At the Boltzmann equation in r²SCAN level, Ba7Sr2Al6O18 (space group Pnnm, #58) (temperature: 600) shows an average relative linewidth ⟨Γ/ω⟩ at 600 K from the r2SCAN phonon Boltzmann equation of 7.40 % and a wave-like tunneling fraction of the lattice thermal conductivity at 600 K from the Boltzmann transport equation with r2SCAN of 54.00 %.
At the Boltzmann equation in r²SCAN level, Fe8OsAl6Si9 (space group P-1) (temperature: 600) shows an average relative linewidth ⟨Γ/ω⟩ at 600 K from the r2SCAN phonon Boltzmann equation of 1.81 % and a wave-like tunneling fraction of the lattice thermal conductivity at 600 K from the Boltzmann transport equation with r2SCAN of 20.58 %.